Computed values

| formula | space group | case | functional | remark | result | measured |
|---|---|---|---|---|---|---|
| ScNi2Si2 | I4/mmm | (100) surface, 5.7 Å film | PBE | - | electronic density of states near the Fermi level (within about 0.2 eV) 0.735 states/eV per atom | - |
| (110) cubic Li3In surface | Fm-3m | 4.7 Å thick | PBE | doubtful | electronic density of states near the Fermi level (within about 0.2 eV) 0.448 states/eV per atom | - |
| (0001) C40 tantalum disilicide surface | - | 10.9 Å thick | PBE | - | electronic density of states near the Fermi level (within about 0.2 eV) 0.715 states/eV per atom | - |
| rhombohedral Sb | R-3m | (0001) surface, 18.4 Å film | r2SCAN+D3(BJ) | - | electronic density of states near the Fermi level (within about 0.2 eV) 0.093 states/eV per atom | - |
| rock-salt manganous oxide | - | - | LDA | not the ground state | electronic density of states near the Fermi level (within about 0.2 eV) 0.543 states/eV per atom; average electron speed at the Fermi level 3.889 10⁵ m/s; spin polarization P close to the Fermi level 34.17 %; largest local magnetic moment (spin contribution) 3.911 μB | ordered moment 4.79 μB (for Mn) |
| (100) orthorhombic Ru2CoAl3 surface | Cmmm | 6.2 Å thick | r2SCAN | - | electronic density of states near the Fermi level (within about 0.2 eV) 0.773 states/eV per atom | - |
| indium metal | - | (111) film, approx. thickness 9 Å, Ag instead of the outermost In | revPBE | - | electronic density of states near the Fermi level (within about 0.2 eV) 0.356 states/eV per atom | - |
| (10-11) trigonal MgAl2 surface | P-3m1 | 10.1 Å thick | BLYP | - | electronic density of states near the Fermi level (within about 0.2 eV) 0.451 states/eV per atom | - |
| (10-10) rhombohedral VTaC2 surface | R-3m | 3.6 Å thick | r2SCAN | - | electronic density of states near the Fermi level (within about 0.2 eV) 0.534 states/eV per atom | - |
| (100) monoclinic HfZr2Ti3N6 surface | C2/m | 4.7 Å thick | PBEsol | - | electronic density of states near the Fermi level (within about 0.2 eV) 0.666 states/eV per atom | - |
| tetragonal CuSnO2 | P4mm | - | LDA | - | electronic density of states near the Fermi level (within about 0.2 eV) 0.452 states/eV per atom; average electron speed at the Fermi level 3.195 10⁵ m/s | - |
| (110) tetragonal NbW2CrP2 surface | P4mm | 9.0 Å thick | PBEsol | doubtful | electronic density of states near the Fermi level (within about 0.2 eV) 0.664 states/eV per atom | - |
| Ni3Al4 | C2/m | (001) surface, 9.1 Å film | LDA | - | electronic density of states near the Fermi level (within about 0.2 eV) 0.552 states/eV per atom | - |
| (001) β-iron monoboride surface | - | 7.9 Å thick | PBEsol | - | electronic density of states near the Fermi level (within about 0.2 eV) 0.667 states/eV per atom; spin polarization P close to the Fermi level -42.91 %; largest local magnetic moment (spin contribution) 1.850 μB | - |
| ThCr2Si2-type BaRh2As2 | I4/mmm | (101) surface, 11.5 Å film | r2SCAN | - | electronic density of states near the Fermi level (within about 0.2 eV) 0.468 states/eV per atom | - |
| (001) MnP-type palladium monogermanide surface | - | 12.7 Å thick | PBEsol | - | electronic density of states near the Fermi level (within about 0.2 eV) 0.443 states/eV per atom | - |